Calculated properties

non-crystalline In-Zn oxide of metal composition In:Zn = 1:5, O atom (bonded to 1 In and 3 Zn; 3.59 Å from the defect) at an O vacancy holding two H (charge +2; as one H on metal and a hydroxyl; the missing O was bonded to 4 Zn; nearest metals Zn at 1.9 Å, Zn at 2.0 Å, Zn at 2.2 Å, Zn at 2.4 Å and Zn at 2.7 Å)
functional: r2SCAN
remark: such values missed their lab check; a learned potential made the glass
oxygen-17 quadrupolar coupling C_Q: 5.04 MHz
EFG asymmetry parameter η: 0.37

In₂S₃ bilayer of the α-In₂Se₃ type, fourfold side down over fourfold side up, going from AcBbA BcCaB to AcBbA CaAbC stacking by sliding, biaxially strained by +4%, stacking written from the bottom layer up, anion sites capitalized
functional: optB86b-vdW
remark: not checked against measurements
shear domain-wall energy per unit length in the FK model: 0.728 eV/nm
formation energy of a tensile domain wall within the FK model: 1.289 eV/nm
width of a tensile stacking boundary according to the Frenkel-Kontorova model: 4.98 nm

C-type yttrium oxide, (Oᵢ–Oᵢ) defect complex, charge -1, spin 1/2, about C1 symmetry, nucleus: Y with 7 O at 2.26 to 2.36 Å, 2.26 Å from the atom with the most spin
functional: DD-PBE0 on HSE06 geometries
remark: this charge is never the stable one; the isotropic part lacks core polarization
⁸⁹Y isotropic hyperfine coupling constant: 8.96 MHz
⁸⁹Y uniaxial hyperfine constant (A∥ − a_iso)/2: -0.47 MHz

Mo atom inserted into amorphous Y₂O₃, defect charge +2, energetically preferred site of each cell, arithmetic mean over cells
functional: r2SCAN
remark: this method missed its lab check; a learned potential made the glass; an electronic state is unsure
distance from Mo to its nearest neighbor: 2.00 angstrom

amorphous 2:3:1 indium-gallium-zinc oxide, O atom (bonded to 1 In, 2 Ga and 1 Zn; to 1 In and 2 Ga without the defect; 3.55 Å from the defect) at an O vacancy holding one H (charge +1; as H on metal; the missing O was bonded to 2 Ga and 1 Zn; nearest metals Ga at 1.7 Å, Zn at 2.2 Å, Ga at 2.2 Å, Zn at 2.8 Å and Ga at 3.2 Å)
functional: r2SCAN
remark: not checked against measurements; a learned potential made the glass; includes a lasting rearrangement of the glass; without the cell's charged background, about 0.2 eV higher per unit of positive charge; with the core hole its sign may differ
O 1s binding energy shift without final-state effects, relative to the O average in the defect-free film: 0.36 eV
initial-state oxygen 1s core-electron binding energy minus that of the same atom without the defect: 0.36 eV

one selenium atom on free-standing monolayer hexagonal BN with a four-atom pore made by removing one N and its three neighbours, at its landing site
functional: rev-vdW-DF2 on r²SCAN+rVV10 geometries
remark: bonds of the sheet break open
total magnetic moment: 2 μ_B
largest antiparallel local magnetic moment (magnitude, within the PAW sphere): 0.19 μ_B
magnitude of the largest atomic moment in its PAW sphere: 0.47 μ_B

α-cristobalite SiO2(101) with 4.9 single silanols per nm², band of the bend of OH bonded to Hf and Si (one mode per cell) at the reacting site after the step Ge-O-H* + HfCl4 → Ge-O-HfCl3* + HCl (earlier: GeCl4 binds at O-H and loses Cl as HCl, then H2O replaces the grafted group's Cl with OH, releasing HCl (three times)), 1.6 nm² cell
functional: PBEsol
remark: not checked against measurements; the product may have lower forms
IR band intensity per simulation cell (electric field along the surface normal): 96 km/mol

non-crystalline In-Zn oxide of metal composition In:Zn = 5:1, O atom (bonded to 3 In and 1 Zn; 3.37 Å from the defect) at an O vacancy (charge 0; the missing O was bonded to 2 In and 2 Zn; nearest metals In at 1.6 Å, Zn at 1.9 Å, In at 2.2 Å, Zn at 2.7 Å and In at 3.8 Å)
functional: HSE06 on r²SCAN geometries
remark: such values missed their lab check; a learned potential made the glass; it may ionize in a larger cell; the sign means little, as η is near 1
oxygen-17 quadrupolar coupling C_Q: -2.93 MHz

amorphous In-Ga-Zn oxide (In:Ga:Zn = 1:1:2), O atom (bonded to 2 Ga and 1 Zn; 3.75 Å from the defect) at an O vacancy holding one H (charge +1; as H on metal; the missing O was bonded to 1 In and 2 Zn; nearest metals Zn at 1.9 Å, Zn at 1.9 Å, In at 2.8 Å, Ga at 3.2 Å and Ga at 3.4 Å)
functional: LAK on r²SCAN geometries
remark: such values missed their lab check; a learned potential made the glass
oxygen-17 quadrupolar coupling C_Q: 4.18 MHz

amorphous Al2O3 with 7.2 OH per nm², C atom (bonded to 3 H and O; C-O 1.47 Å; one of 2 alike) of intact adsorbed SiPh(OMe)3, coverage 0.45 per nm²
functional: PBEsol ΔSCF on r²SCAN+rVV10 geometries
remark: its lab check passed, but had no case like this; one small patch, and a learned potential made the glass; the surface is metastable, as it has a lower form
E_B(C 1s) (adsorbate-free surface E_vac = 0, calibrated to one experimental line): 291.98 eV

non-crystalline Ga-Zn oxide of metal composition Ga:Zn = 2:1, 8 non-hydroxyl O atoms (those within 4 Å of the defect) at interstitial H (charge -1; as a hydroxyl; nearest metals Zn at 2.2 Å, Zn at 2.5 Å, Ga at 2.5 Å, Ga at 2.7 Å and Ga at 2.7 Å)
functional: r2SCAN
remark: not checked against measurements; a learned potential made the glass; the structure isn't a minimum in HSE06; metals trap two of the electrons; includes a lasting rearrangement of the glass; without the cell's charged background, about 0.2 eV higher per unit of positive charge
average initial-state O 1s BE shift vs. the same atoms in the defect-free cell: -0.16 eV

beta-gallium oxide [C2/m, no. 12], Re_Ga, 6-fold O-coordinated Ga site, mean distance 2.00 Å, total magnetic moment 2 μB for q = +2 and 3 μB for q = +1
functional: HISS
remark: the carrier changes its orbital on the way; such barriers missed their lab check, and real ones can be far lower
classical electron-capture energy barrier from the crossing of the configuration-coordinate curves, initial charge +2: 0.98 eV
Marcus barrier for electron capture in charge state +2: 1.03 eV